DFT results

compound  symmetry  case  theory  remark  result  expt.
CdSn2Se2Te  No. 139  -  PBEsol  -  density 6.615 g/cm3; average nearest-neighbor distance 2.958 Å; lattice constant a 4.196 Å; c 18.12 Å; mean Cd-site bond distance (CN = 6) 2.980 Å  -
Sr2TiRuO6  No. 123  ordered P4/mmm structure with 67% unlike-atom pairs  r2SCAN  -  density 5.839 g/cm3; average nearest-neighbor distance 2.101 Å  -
Sn2S3Se  C2/m  -  r2SCAN+D3(BJ)  -  density 4.792 g/cm3; average nearest-neighbor distance 2.592 Å; lattice constant a 12.06 Å; unit cell dimension b 7.398 Å; c 8.796 Å; cell angle beta (conventional cell) 133.2 degrees  -
RbKS5  No. 8  -  PBEsol  -  density 2.283 g/cm3; average nearest-neighbor distance 2.394 Å; lattice constant a 9.502 Å; unit cell dimension b 8.484 Å; c 5.948 Å; cell angle beta (conventional cell) 120.2 degrees  -
Mn2NiSn3  No. 65  -  r2SCAN  -  density 7.449 g/cm3; average nearest-neighbor distance 2.714 Å; lattice constant a 5.613 Å; unit cell dimension b 9.290 Å; c 4.486 Å; mean Mn-site bond distance (CN = 10) 2.752 Å  -
Ru2Te3  No. 148  -  PBEsol  -  density 8.876 g/cm3; average nearest-neighbor distance 2.618 Å; lattice constant a 6.815 Å; c 16.32 Å; Ru-site bond distance averaged over the first neighbor shell 2.671 Å  -
Mn3Sn  No. 225  -  r2SCAN  not the ground state  density 7.237 g/cm3; average nearest-neighbor distance 2.764 Å; lattice constant a 6.384 Å; smallest separation between any tin atom and another atom 2.764 Å  -
Sr3Al3Si2SbO14  No. 150  -  r2SCAN  -  density 4.218 g/cm3; average nearest-neighbor distance 1.811 Å; lattice constant a 8.218 Å; c 5.020 Å; mean Sb-site bond distance (CN = 6) 1.978 Å  -
SrMgTi2N4  P4mm  -  HSE06  -  density 4.103 g/cm3; average nearest-neighbor distance 1.983 Å; lattice constant a 3.768 Å; c 7.516 Å; mean Mg-site bond distance (CN = 5) 2.568 Å  -
BaNiBr6  No. 166  -  r2SCAN  -  density 4.792 g/cm3; average nearest-neighbor distance 2.525 Å; lattice constant a 9.999 Å; c 8.109 Å; Br-site bond distance averaged over the first neighbor shell 2.412 Å  -
Pb2Zn3SeTe4  Immm  -  r2SCAN  -  density 7.306 g/cm3; average nearest-neighbor distance 2.857 Å; lattice constant a 4.156 Å; unit cell dimension b 6.254 Å; c 20.98 Å; mean Zn-site bond distance (CN = 6) 2.970 Å  -
Cd3Ag2Zn  No. 65  -  r2SCAN  -  density 9.270 g/cm3; average nearest-neighbor distance 2.908 Å; lattice constant a 4.286 Å  -
Li2ZnGeS4  No. 42  -  PBEsol  -  density 2.998 g/cm3; average nearest-neighbor distance 2.281 Å  Li2ZnGeS4 (α, orthorhombic): density = 2.922 g/cm³ (X-ray density)
FePt5  No. 123  -  PBEsol  -  density 19.71 g/cm3; average nearest-neighbor distance 2.680 Å; lattice constant a 2.735 Å; c 11.61 Å; mean Fe-site bond distance (CN = 12) 2.661 Å  -
Ru4GaGe3  No. 146  -  PBEsol  -  density 10.26 g/cm3; average nearest-neighbor distance 2.445 Å; lattice constant a 6.789 Å; c 8.413 Å; mean Ru-site bond distance (CN = 13) 2.757 Å  -
Hf2C  No. 62  -  PBEsol  -  density 12.77 g/cm3; average nearest-neighbor distance 2.258 Å; lattice constant a 10.62 Å; unit cell dimension b 3.288 Å; c 5.497 Å; mean Hf-site bond distance (CN = 3) 2.265 Å  -
La4LuZr3Bi2Sb2  No. 5  -  r2SCAN  -  density 7.845 g/cm3; average nearest-neighbor distance 3.166 Å; lattice constant a 6.360 Å; unit cell dimension b 17.43 Å; c 6.360 Å; cell angle beta (conventional cell) 90.66 degrees  -
Sr2SiO4  I4/mmm  -  PBEsol  -  density 5.317 g/cm3; average nearest-neighbor distance 2.024 Å; lattice constant a 3.700 Å; c 12.20 Å; mean Sr-site bond distance (CN = 9) 2.581 Å  Sr2SiO4 (orthorhombic, Pnma): density = 4.5 g/cm³ (298 K)
HfCr3C2N2  No. 166  -  PBEsol  not the ground state; doubtful  density 8.566 g/cm3; c 28.65 Å; mean Cr-site bond distance (CN = 6) 2.067 Å  -
TaPd3Si5  Imm2  -  r2SCAN  -  density 7.123 g/cm3; average nearest-neighbor distance 2.489 Å; lattice constant a 4.074 Å; unit cell dimension b 13.07 Å; c 5.607 Å; mean Pd-site bond distance (CN = 8) 2.537 Å  -
WVS4  No. 8  -  r2SCAN+D3(BJ)  -  density 5.784 g/cm3; average nearest-neighbor distance 2.357 Å; lattice constant a 12.09 Å; unit cell dimension b 3.170 Å; c 5.504 Å; cell angle beta (conventional cell) 98.75 degrees  -
KBiRu2O6  No. 123  -  PBEsol  -  density 7.636 g/cm3; average nearest-neighbor distance 2.087 Å; lattice constant a 3.970 Å; c 7.536 Å; mean Bi-site bond distance (CN = 12) 2.646 Å  -
WTi8  I4/mmm  -  r2SCAN  -  density 6.140 g/cm3; average nearest-neighbor distance 2.736 Å; lattice constant a 9.736 Å; c 3.234 Å; mean Ti-site bond distance (CN = 8) 2.823 Å  -
cesium hexabromotantalate(V)  No. 148  -  PBEsol  -  density 4.432 g/cm3; average nearest-neighbor distance 2.666 Å; lattice constant a 7.225 Å; c 19.72 Å; Br-site bond distance averaged over the first neighbor shell 2.515 Å  -